First-principles data

When CuGa4AlTe8 (space group P-42m) is calculated with r²SCAN+rVV10, the calculated electronic band gap is 0.51 eV.